Simulation summary

We ran PBEsol on monoclinic Al₂InGa₃P₆ (aluminum indium gallium phosphide) [Cm] and found that its formation energy per atom is -0.25 eV per atom. When monoclinic ordered ZnGa₀.₅AlIn₀.₅O₄ [C2/m] is calculated with MACE-MPA-0+D3(BJ) (machine-learned potential), the formation energy per atom is -2.30 eV per atom.